Computed values

LAK + Boltzmann transport with a constant mean free path run on Co6Ge6Hf (space group P6/mmm, No. 191), DFT-r2SCAN optimised crystal structure (remark: not checked against measurements) finished: relative resistivity change in a transverse magnetic field (orbital effect, averaged over three axes, B times mean free path of 100 T nm) = 1.7 %, relative resistivity change in a transverse magnetic field (orbital effect, averaged over three axes, B times mean free path of 1000 T nm) = 45 %, longitudinal Lorentz-force magnetoresistance Δρ/ρ0 (three-axis mean, B × mean free path = 100 T nm) = 0.63 %, longitudinal Lorentz-force magnetoresistance Δρ/ρ0 (three-axis mean, B × mean free path = 1000 T nm) = 15 %
r²SCAN-D4/SMD//B3LYP-D4 with 12 explicit outer waters run on reaction [Zr(OH)2(H2O)6]²⁺ + HF ⇌ [ZrF(OH)(H2O)6]²⁺ + H2O in aqueous solution (remark: not checked against measurements, and ωB97M-V/SMD's mean absolute error on binding constants is 1.8 log units) finished: base-10 logarithm of the equilibrium constant at 25 °C = 6.3
r²SCAN with half a core hole run on amorphous In-Ga-Zn-O (In:Ga:Zn = 2:1:1), O atom (neighbours Ga at 1.82 Å (which has 4 O), In at 2.08 Å (5 O), In at 2.23 Å (6 O); 3.39 Å from the defect) at an O vacancy (charge 0; the missing O was bonded to 3 In and 1 Zn; nearest metals Zn at 1.7 Å, In at 1.8 Å, In at 2.2 Å, In at 2.6 Å and Zn at 3.5 Å), 1 eV broadening applied, energy calibrant: measured ZnO peak (remark: such values missed their lab check; a learned potential made the glass) finished: E_onset (O K-edge, σ = 0.25 Mb) = 531.25 eV, O K-edge XAS centroid (528–548 eV) = 538.63 eV, O K-edge XAS peak position (1st of 2 peaks) = 534.3 eV, O K-edge photoabsorption peak location (no. 2 of 2) = 538.0 eV
r²SCAN+rVV10 run on porous organosilica glass (SiCOH) with Me/Si = 2/3 (simulation cell: Si27C18O45H54), reaction Si-O + HCl → Si-Cl + H-O of one molecule with one Si-O bond, in the activated complex formed at one typical bond 1.62 Å long, with 3 O and 1 C around the attacked silicon and 2 Si around the outgoing oxygen at 141° to the bond (remark: the glass is a bond-switching model) finished: Bader charge on the attacked Si atom = 3.05 e, leaving O Bader charge = -1.54 e, Bader charge q of the Cl from the incoming molecule = -0.74 e, QTAIM charge of the transferred H atom = 0.67 e
ωB97X-D3(BJ) run on gaseous SnH2(NH2)⁺, singlet, cation of: amidodihydridotin finished: Sn–H distance (center to ligand) = 1.671 Å, distance between the tin and nitrogen atoms = 1.918 Å, angle H-Sn-H = 129 °, angle between the Sn–H and Sn–N bonds = 116 °
PBEsol ΔSCF on r²SCAN+rVV10 geometries run on bare NiSi(010), in the setting Pnma, whose b is the shortest axis, F atom (in C4F5; bonded to C; F-C 1.40 Å) of reacted hexafluorobutadiene (split into C4F5 (on Ni and Si) and F (on Si)), coverage 0.89 per nm² (remark: not checked against measurements; the thin slab distorts; the surface is metastable, as it has a lower form; other products may be lower) finished: F 1s binding energy plus the adsorbate-free surface's work function, minus the 1s binding energy of F bonded to C in gaseous C4F6 at 1.35 Å from its heavy neighbor = -3.90 eV
r²SCAN+rVV10 run on polar orthorhombic HfO2 whose cation sites are 12.5% Gd and 6.25% Si, with 3.12% of the O sites vacant to compensate, fully relaxed, one Hf26Gd4Si2O62 special quasirandom structure (SQS), single-domain, x_1 along the long axis and x_3 along P, with P referenced to fluorite (remark: not checked against measurements; the polar phase is strongly distorted; functionals disagree widely) finished: e33 piezoelectric coefficient = -4.85 C/m²
HSE06 ΔSCF on r²SCAN+rVV10 geometries run on α-cristobalite SiO2(101) surface with 4.9 NH2 groups per nm², C atom (in C9H24HfN3; bonded to 3 H and N; one of 3 alike) of the adsorbed product of the step N-H* + Hf(NEtMe)4 → N-Hf(NEtMe)3* + HNEtMe, surface coverage 0.61 nm⁻² (remark: not checked against measurements; one of several forms of this termination; the surface is metastable, as it has a lower form; the product may have lower forms) finished: C 1s binding energy shift vs. C bound to 3 H and N in gaseous TEMAH = -1.00 eV